First-principles data

monoclinic MgSnO$_3$ (magnesium metastannate) (P2$_1$/m), -2.4% [010] uniaxial strain / BEEF-vdW (remark: without LO-TO splitting) / highest zone-center phonon 682 cm-1